{"compound": "cleavage of the Si–O bond in the Hf silicate model cluster Si(OH)₃-OHf(OH)₃ by aqueous H₃PO₄", "system": "3 further explicit waters, etchant at 1 mol/L, associative path", "method": "ωB97M-V/C-PCM//B3LYP-D4", "remark": "this method missed its lab check; the metal has fewer neighbors than in many solids, so may react far more easily than its film; the metal may hold too few waters; forms with a further bridge, which can be much lower, were left out", "Δ‡G at 25 °C (greatest increase from the reactants or any preceding local minimum) [kJ mol⁻¹]": 83.7, "log10 of the Eyring rate constant per bond (s⁻¹) at 25 °C and 1 M etchant": -1.9}
{"compound": "aqueous cleavage of the Ge-O bond of Ge(GeH3)(OH)2-OGeH3 (a cluster model of germanium's native oxide) by HF with H3O⁺", "system": "3 further explicit waters, etchant at 1 mol/L, its parts already together, an alternative to the lowest path found, associative path", "method": "LC-ωPBE-D3(BJ)/SMD//B3LYP-D4", "remark": "this method missed its lab check", "Δ‡G at 25 °C (greatest increase from the reactants or any preceding local minimum) [kJ mol⁻¹]": 29.0}
{"compound": "gaseous MoCp2Br", "system": "name: bromobis(cyclopentadienyl)molybdenum", "method": "binary-encounter-Bethe (BEB) theory on G0W0 levels//ωB97X-D3(BJ)", "remark": "not checked against measurements", "total electron ionization cross section at 8 eV [Å²]": 0.678, "total electron ionization cross section at 10 eV [Å²]": 2.14, "total electron ionization cross section at 12 eV [Å²]": 4.99, "total electron ionization cross section at 15 eV [Å²]": 9.54, "total electron ionization cross section at 20 eV [Å²]": 17.1, "total electron ionization cross section at 30 eV [Å²]": 27.4}
{"compound": "V_N–F complex near the SiO₂/polar GaN interface", "system": "5.9 Å into the GaN from interface 2, the N face, (000-1), of GaN against SiO2", "method": "DFT-r2SCAN", "remark": "one site in one model; shallow levels aren't counted", "energetically favoured charge state with EF at the top of the GaN valence band [e]": 2, "stable charge state at the CBM of GaN [e]": 0.00}
{"compound": "amorphous gallium zinc oxide with an atomic Ga:Zn ratio of 1:2", "system": "O atom (bonded to 1 Ga and 3 Zn; 3.44 Å from the defect) at interstitial H (charge -1; as a hydroxyl; nearest metals Zn at 2.2 Å, Zn at 2.4 Å, Zn at 2.4 Å, Zn at 2.5 Å and Zn at 2.6 Å)", "method": "LAK on r2SCAN geometries", "remark": "such values missed their lab check; a learned potential made the glass; metals trap two of the electrons, and in HSE06 such forms are almost never as stable as charge +1; includes a lasting rearrangement of the glass", "¹⁷O quadrupolar coupling constant C_Q [MHz]": 2.88}
{"compound": "unpassivated β-Si₃N₄ (10-10) surface", "system": "etch step F2(g) → 2 F (each on 1 Si), with the surface's N-Si and N-Si and N-Si parted (F2 breaking its F-F bond), 1.32 nm² cell", "method": "HSE06-D3(BJ)//r2SCAN+rVV10", "remark": "not checked against measurements", "energy of the product state with respect to the non-interacting reactants [eV]": -10.83}
{"compound": "polar orthorhombic (Pca21) Hf0.75Zr0.25O2 with Ge on 3.12% of the cation sites", "system": "stress-free, one quasi-random Hf23Zr8GeO64 cell, single domain, axis 1 the long one and 3 along the polarization as counted from fluorite", "method": "DFT-PBEsol", "remark": "not checked against measurements", "stiffness coefficient C44 [GPa]": 85, "stiffness coefficient C55 [GPa]": 81, "stiffness coefficient C66 [GPa]": 122}
{"compound": "alpha-Al₂O₃", "system": "Ge-Zn pair (Ge_Al–Zn_Al), charge -1, spin 1/2, about C3 symmetry, nucleus: Ge with 6 O at 1.99 to 2.07 Å, part of the defect and with the most spin", "method": "DFT-HSE06", "remark": "this charge is never the stable one; the isotropic part lacks core polarization", "⁷³Ge hyperfine principal value A1 (ordered by increasing magnitude) [MHz]": -1571, "intermediate-magnitude principal value of the ⁷³Ge hyperfine tensor [MHz]": -1571, "⁷³Ge principal hyperfine coupling constant (largest in magnitude) [MHz]": -1581}